DFT results

Calculations on a tantalum–vacancy defect pair (Ta_Zr–Va_O) in m-zirconium(IV) oxide (charge state -1, at the O site coordinated by 4 Zr at 2.15–2.27 Å) with r²SCAN (remark: such values missed their lab check) yield an initial-state ΔBE(O 1s) vs. defect-free crystal (single atom at r = 2.0 Å from defect center) of 0.26 eV, an initial-state ΔBE(O 1s) vs. defect-free crystal (single atom at r = 2.2 Å from defect center) of 0.10 eV, an initial-state ΔBE(O 1s) vs. defect-free crystal (single atom at r = 2.3 Å from defect center) of -0.06 eV, an initial-state ΔBE(O 1s) vs. defect-free crystal (single atom at r = 2.6 Å from defect center) of -0.13 eV, an initial-state ΔBE(O 1s) vs. defect-free crystal (single atom at r = 2.8 Å from defect center) of -0.20 eV and an initial-state ΔBE(O 1s) vs. defect-free crystal (single atom at r = 3.1 Å from defect center) of -0.23 eV.

Calculations on an aluminum–beryllium defect pair (Al_Ga–Be_Ga) in β-gallium sesquioxide (No. 12) (q = -1, 6-fold and 4-fold coordinated Ga sites, host Ga–O bond lengths 1.94–2.07 Å and 1.84–1.87 Å, respectively) with r²SCAN (remark: such values missed their lab check) yield an initial-state ΔBE(O 1s) vs. defect-free crystal (single atom at r = 3.0 Å from defect center) of -1.03 eV and an initial-state ΔBE(O 1s) vs. defect-free crystal (single atom at r = 3.5 Å from defect center) of -0.49 eV.

Calculations on a potassium–vacancy defect pair (K_Sn–Va_O) in tetragonal tin(II) oxide (charge state +1) with r²SCAN (remark: such values missed their lab check) yield an O 1s binding energy shift from the defect-free crystal in the initial-state approximation, for one atom 2.4 Å from the defect centre (lower value of 2 site types at this distance) of -0.15 eV, an O 1s BE shift vs. defect-free bulk in the initial-state approximation (single atom 2.4 Å from the defect centre, higher-valued of 2 environments at this distance) of -0.09 eV, an O 1s binding energy shift from the defect-free crystal in the initial-state approximation, for one atom 3.1 Å from the defect centre (lower value of 2 site types at this distance) of -0.27 eV, an O 1s BE shift vs. defect-free bulk in the initial-state approximation (single atom 3.1 Å from the defect centre, higher-valued of 2 environments at this distance) of 0.19 eV, an initial-state ΔBE(O 1s) vs. defect-free crystal (single atom at r = 3.2 Å from defect center) of 0.23 eV and an initial-state ΔBE(O 1s) vs. defect-free crystal (single atom at r = 4.1 Å from defect center) of 0.27 eV.

Calculations on a fluorine–nitrogen defect pair (F_O–N_O) in zircon-type hafnium(IV) silicate (charge state 0) with r²SCAN (remark: such values missed their lab check) yield an initial-state ΔBE(O 1s) vs. defect-free crystal (single atom at r = 5.0 Å from defect center) of 0.14 eV, an O 1s binding energy shift from the defect-free crystal in the initial-state approximation, for one atom 5.4 Å from the defect centre (lower value of 2 site types at this distance) of -0.24 eV and an O 1s BE shift vs. defect-free bulk in the initial-state approximation (single atom 5.4 Å from the defect centre, higher-valued of 2 environments at this distance) of 0.31 eV.

With r²SCAN, we obtain for a germanium–germanium defect pair (Ge_La–Ge_La) in hexagonal lanthanum sesquioxide (charge state -2, at the O site coordinated by 4 La at 2.37–2.45 Å) (remark: such values missed their lab check) an initial-state ΔBE(O 1s) vs. defect-free crystal (single atom at r = 3.5 Å from defect center) of 0.34 eV, an O 1s binding energy shift from the defect-free crystal in the initial-state approximation, for one atom 3.9 Å from the defect centre (lower value of 2 site types at this distance) of -0.67 eV, an O 1s BE shift vs. defect-free bulk in the initial-state approximation (single atom 3.9 Å from the defect centre, higher-valued of 2 environments at this distance) of 0.22 eV, an initial-state ΔBE(O 1s) vs. defect-free crystal (single atom at r = 4.4 Å from defect center) of -0.44 eV, an initial-state ΔBE(O 1s) vs. defect-free crystal (single atom at r = 4.6 Å from defect center) of 0.23 eV and an initial-state ΔBE(O 1s) vs. defect-free crystal (single atom at r = 4.9 Å from defect center) of -0.46 eV.

With r²SCAN, we obtain for F on O's site next to Zr on Y's site in cubic Y2O3 (Ia-3) (charge 0, on the Y site with 6 O at 2.25 to 2.33 Å) (remark: such values missed their lab check) an initial-state ΔBE(O 1s) vs. defect-free crystal (single atom at r = 2.1 Å from defect center) of 0.34 eV, an initial-state ΔBE(O 1s) vs. defect-free crystal (single atom at r = 2.3 Å from defect center) of 0.10 eV, an initial-state ΔBE(O 1s) vs. defect-free crystal (single atom at r = 2.5 Å from defect center) of 0.33 eV, an initial-state ΔBE(O 1s) vs. defect-free crystal (single atom at r = 2.7 Å from defect center) of 0.36 eV, an initial-state ΔBE(O 1s) vs. defect-free crystal (single atom at r = 3.2 Å from defect center) of 0.15 eV and an initial-state ΔBE(O 1s) vs. defect-free crystal (single atom at r = 3.4 Å from defect center) of 0.13 eV.

Calculations on Sn on In's site next to Zn on In's site in bixbyite In2O3 (Ia-3) (charge 0, on the In site with 6 O at 2.13 to 2.23 Å and the In site with 6 O at 2.18 Å) with r²SCAN (remark: such values missed their lab check) yield an O 1s binding energy shift from the defect-free crystal in the initial-state approximation, for one atom 3.6 Å from the defect centre (lower value of 2 site types at this distance) of -0.34 eV and an average initial-state O 1s core-level shift (CLS, binding-energy scale) from pristine bulk for 2 atoms in the shell 3.6 Å from the defect center, higher in value of the shell's 2 environments of 0.30 eV.

With r²SCAN, we obtain for a carbon–lanthanum defect pair (C_O–La_Hf) in baddeleyite-type hafnium(IV) oxide (charge state -1, at the O site coordinated by 4 Hf at 2.14–2.25 Å) (remark: such values missed their lab check) an initial-state ΔBE(O 1s) vs. defect-free crystal (single atom at r = 3.2 Å from defect center) of -0.67 eV, an O 1s binding energy shift from the defect-free crystal in the initial-state approximation, for one atom 3.3 Å from the defect centre (lower value of 2 site types at this distance) of -0.32 eV, an O 1s BE shift vs. defect-free bulk in the initial-state approximation (single atom 3.3 Å from the defect centre, higher-valued of 2 environments at this distance) of -0.16 eV, an initial-state ΔBE(O 1s) vs. defect-free crystal (single atom at r = 3.5 Å from defect center) of -0.41 eV and an initial-state ΔBE(O 1s) vs. defect-free crystal (single atom at r = 3.6 Å from defect center) of -0.50 eV.

With r²SCAN, we obtain for a lanthanum–tantalum defect pair (La_Hf–Ta_Hf) in hafnium zirconate (HfZrO4) (No. 7) (defect with net charge -2 in the polar orthorhombic polymorph, (001) planes occupied alternately by hafnium and zirconium) (remark: such values missed their lab check; the ground state's spin is unsure) an O 1s BE shift vs. defect-free bulk in the initial-state approximation (single atom 4.0 Å from the defect centre, higher-valued of 2 environments at this distance) of -0.27 eV and an initial-state ΔBE(O 1s) vs. defect-free crystal (single atom at r = 4.1 Å from defect center) of -0.51 eV.

Calculations on Hf on Al's site next to Mg on Al's site in alpha-Al2O3 (R-3c) (charge 0) with r²SCAN (remark: such values missed their lab check) yield an initial-state ΔBE(O 1s) vs. defect-free crystal (single atom at r = 3.0 Å from defect center) of -0.58 eV, an initial-state ΔBE(O 1s) vs. defect-free crystal (single atom at r = 3.1 Å from defect center) of 0.17 eV, an initial-state ΔBE(O 1s) vs. defect-free crystal (single atom at r = 3.2 Å from defect center) of -0.64 eV, an initial-state ΔBE(O 1s) vs. defect-free crystal (single atom at r = 3.3 Å from defect center) of 0.49 eV and an initial-state ΔBE(O 1s) vs. defect-free crystal (single atom at r = 5.2 Å from defect center) of -0.21 eV.